Computed values

Within GGA-PBE, Zr$_2$As$_3$P [Pm, No. 6] is found to have a N(E) within ~0.4 eV of E$_F$ of 0.185 states/eV per atom.
Within GGA-PBEsol, TaNbCN [P3m1] is found to have a N(E) within ~0.4 eV of E$_F$ of 0.378 states/eV per atom.
Si-site Al (AlSi) in ScNbSi [Fmmm, No. 69] (Al doping level: 12.5%) was studied in AM05, where its N(E) within ~0.4 eV of E$_F$ equals 0.693 states/eV per atom.
Within GGA-PBE, C15 MgZn$_2$ [Fd-3m, No. 227] is found to have a N(E) within ~0.4 eV of E$_F$ of 0.295 states/eV per atom.
Within GGA-PBEsol, Bi substituting for Re in a sheet of MoReS4 (under +1.6% of biaxial strain in its plane, 16.7% Bi) is found to have a N(E) within ~0.4 eV of E$_F$ of 0.265 states/eV per atom.
Sb substituting for Si (site 1 of 2) in MoSi2C3 [P3m1] (12.5% Sb) was studied in WC, where its N(E) within ~0.4 eV of E$_F$ equals 0.375 states/eV per atom.
An isolated sheet of SnWS$_4$ was studied in GGA-PBEsol, where its N(E) within ~0.4 eV of E$_F$ equals 0.295 states/eV per atom.
Within LDA, TiTaAl$_6$ [Cmmm, No. 65] is found to have a N(E) within ~0.4 eV of E$_F$ of 0.311 states/eV per atom.
Within r²SCAN, a neutral vacant Hf site (VHf) in HfTiCO [R3m, No. 160] (28-site supercell) is found to have a N(E) within ~0.4 eV of E$_F$ of 0.314 states/eV per atom.
Within optB86b-vdW, Si$_2$GeSn [P3m1, No. 156] is found to have a N(E) within ~0.4 eV of E$_F$ of 0.087 states/eV per atom.
Within GGA-PBEsol, the (100) surface of PtPdSi2 [Pmn21] (5.3 Å film) is found to have a N(E) within ~0.4 eV of E$_F$ of 0.432 states/eV per atom.
O substituting for N (site 1 of 3) in Hf3CN2 [P2/m] (12.5% O) was studied in r²SCAN, where its N(E) within ~0.4 eV of E$_F$ equals 0.257 states/eV per atom.